{"formula": "a-S40Ge30Se30", "xc": "r²SCAN with HSE06's shift", "remark": "a learned potential made the glass", "RI at 1550 nm": 2.199}
{"formula": "a-Si0.54La0.4B0.06O0.979N0.527", "xc": "DFT (r2SCAN)", "remark": "a learned potential made the glass", "static dielectric constant": 15.9}
{"formula": "a-(Ta2O5)0.403(TiO2)0.387(La2O3)0.121(Nb2O5)0.089", "xc": "DFT (r2SCAN)", "remark": "a learned potential made the glass", "static dielectric constant": 22.6}
{"formula": "amorphous Zn59Ge21W14Sn6 oxide", "xc": "r²SCAN+rVV10", "remark": "a learned potential made the glass", "density [g cm⁻³]": 5.637, "tensile modulus [GPa]": 74.6, "average cation coordination": 4.55, "mean bond distance [Å]": 1.929, "formation energy E_f [eV/atom]": -1.79}